When Fe<sub>2</sub>Te<sub>3</sub> (R-3) is calculated with PBEsol, the min. optical phonon freq. at Γ (imag. as negative) is 91.55 1/cm.
We ran MACE-MPA-0 (machine-learned potential) on Sc6Cu2Ga3Sn (I4mm) and found that its min. optical phonon freq. at Γ (imag. as negative) is 28.07 1/cm.
We ran EAM (force field) on FeNiPt<sub>2</sub> (P-1) and found that its min. optical phonon freq. at Γ (imag. as negative) is 60.52 1/cm.
We ran PET-OMat-S (machine-learned potential) on KTlIn<sub>2</sub>Cl<sub>4</sub> (P2/m) and found that its min. optical phonon freq. at Γ (imag. as negative) is 13.48 1/cm.